With PBEsol ΔSCF on r2SCAN+rVV10 geometries, we obtain for a Cl atom (bonded to B; accepting 2 H bonds from O) of intact adsorbed BCl3 on (0001)-oriented β-Si$_3$N$_4$ with surface concentrations of 6.0 × 10¹⁴ OH/cm² and 6.0 × 10¹⁴ NH/cm² (areal coverage of 0.67 per square nanometer) (remark: its lab check passed, but had no case like this; the surface is metastable, as it has a lower form; a bond of the surface opens) a core-level Cl 2p3/2 binding energy (from the vacuum level of the adsorbate-free surface, calibrated to one measured line) of 204.34 eV.

Calculations on a Cl atom (bonded to Si, and to Hf of the surface; Cl-Si 2.15 Å, Cl-surface Hf 2.83 Å) of intact adsorbed Si2Cl6 on bare monoclinic HfO2(-111) (coverage 0.76 per nm²) with r2SCAN ΔSCF on r2SCAN+rVV10 geometries (remark: its lab check passed, but had no case like this; at best metastable, as a reacted form is lower) yield a core-level Cl 2p3/2 binding energy (from the vacuum level of the adsorbate-free surface, calibrated to one measured line) of 205.11 eV.